First-principles data

cubic Fe6Si2H [Fm-3m] by r²SCAN -> in-plane strain for the best simple symmetry-conserving match to the (0001) surface of hexagonal BN 2.5 %